DFT results

[HSE06 hybrid DFT] Ca2LaAu2 in P4/mbm, (101) surface, 7.6 Å film: work function = 2.89 eV
[r2SCAN meta-GGA] (10-10) La2Zn6Ge3 surface in P-62m, #189, film thickness 13.2 Å: work function = 3.16 eV